Simulation summary

Calculations on the reaction Ti(NMe2)4 → C8H23N4Ti* + H* (by C-H scission; Ti(NMe2)4 = tetrakis(dimethylamido)titanium) on pristine Cu(111) (0.88 nm² cell) with RPBE//r2SCAN+rVV10 (remark: not checked against measurements) yield an E(adsorbed products) − E(separated reactants) of 2.62 eV. With optB88-vdW//r2SCAN+rVV10, we obtain for the reaction O-H* + Si2Cl6 → O-Si(SiCl3)Cl2* + HCl on non-crystalline SiO2 with 4.1 surface OH groups per square nanometer (1.45 nm² cell) (remark: not checked against measurements; one patch of a glass that a learned potential made; the slab has a lower form) an E(adsorbed products) − E(separated reactants) of -1.18 eV, a ΔE_rxn (separated reactants → separated products) of -0.77 eV and an E_des of the gaseous product of 0.41 eV. Calculations on the reaction NH3* + I* → NH2* + HI* on Si-terminated CoSi2(111) with r2SCAN+rVV10//rev-vdW-DF2 (remark: not checked against measurements) yield a ΔE_rxn (species adsorbed separately) of 1.28 eV. Calculations on the reaction H* + H* → H2(g) (recombinative desorption) at neighbouring atoms of two dimers in one row (Si-H and Si-H) on otherwise clean Si(001)-2×1 with one Sb atom in the nearest like top site not bonded to the site (2.36 nm² cell) with rev-vdW-DF2//r2SCAN+rVV10 (remark: not checked against measurements; a bare dimer is flat rather than buckled in some state) yield an E_rxn to fully separated products of 1.58 eV and a ΔE_r to the adsorbed product state, prior to desorption of 1.99 eV. Calculations on *CH3CH2CH → *CH3CH2C + *H on the N/Ti-terminated TiN(100) facet with rev-vdW-DF2 (remark: not checked against measurements) yield a ΔE_rxn (species adsorbed separately) of 0.79 eV. With r2SCAN+rVV10, we obtain for the reaction [C2H5S]* + HfCl4 → Cl* + [C2H5S]HfCl3* at a full inhibitor layer of ethanethiol (bound by EtSH → C2H5S* + ½ H2; 6.1 per nm²), less one molecule per cell, on pristine W(110) (1.48 nm² cell) (remark: not checked against measurements; the separated products may be too high) a ΔE_rxn (separated reactants → separated products) of 0.75 eV. With rev-vdW-DF2//r2SCAN+rVV10, we obtain for the reaction SiH3Me → SiH2Me* + H* (SiH3Me = methylsilane) on non-crystalline HfO2 with 6.7 surface OH groups per square nanometer (1.19 nm² cell) (remark: not checked against measurements; one patch of a glass that a learned potential made; the product is barely a minimum) an E(adsorbed products) − E(separated reactants) of 0.45 eV. Calculations on the reaction Si-N + NH3 → Si-NH2 + H-N of one molecule with one Si-N bond in hydrogenated amorphous silicon nitride (SiN:H) with 20% H (modelled as Si44N62H26) (at one 1.78 Å bond picked for a low transition state, with the attacked Si bonded to 1 H and 3 N, and the leaving N to 3 Si at angles of 107° and 120° to the bond) with PBE0-D3(BJ) on r2SCAN+rVV10 geometries (remark: the same calculation in r2SCAN+rVV10 missed its lab check on reaction energies; the glass is a bond-switching model) yield a reaction energy relative to the gas-phase molecule and the pristine glass (negative = exothermic) of -0.81 eV. Calculations on the reaction WOCl4 → WOCl3* + Cl* (with one of the surface's O pulled off it and onto the W in the product's settled form) on amorphous Al2O3 with 7.2 OH per nm² (1.11 nm² cell) with ωB97M-V//r2SCAN+rVV10 (remark: not checked against measurements; one patch of a glass that a learned potential made; other bonds change too; the slab has a lower form) yield a reaction energy from the separated reactants to the adsorbed products, with the surface annealed of -2.40 eV. With r2SCAN+rVV10//rev-vdW-DF2, we obtain for CHCNC(ads) → CHC(ads) + CN(ads) on Ru(10-15) (remark: not checked against measurements) a ΔE_rxn (species adsorbed separately) of -1.85 eV. Calculations on the reaction Al(CH3)3Cl* + Cu* → Al(CH3)2Cl* + Cu(CH3)* on Al-terminated θ-CuAl2(001) with rev-vdW-DF2 (remark: this method puts whole depositions too far uphill; the surface itself rearranges) yield a ΔE_rxn (species adsorbed separately) of -0.41 eV. Calculations on loss of one H atom from adsorbed CH3OH to the surface, forming CH3O* and H*, on Si-terminated TiSi2 (C54) (111) with optB88-vdW//rev-vdW-DF2 (remark: not checked against measurements) yield a ΔE_rxn (species adsorbed separately) of -0.85 eV.